Simulation summary

low-density a-InGaZnO4 (ρ = 5.24 g/cm³), In atom (neighbours O at 2.06, 2.11, 2.11, 2.17 and 2.36 Å; nearest metal Zn at 3.01 Å), undefected host, quenched structure no. 3 by r2SCAN ΔSCF (remark: not checked against measurements; a learned potential made the glass) -> indium 3d core-level binding energy minus its mean value in the film without defects -0.19 eV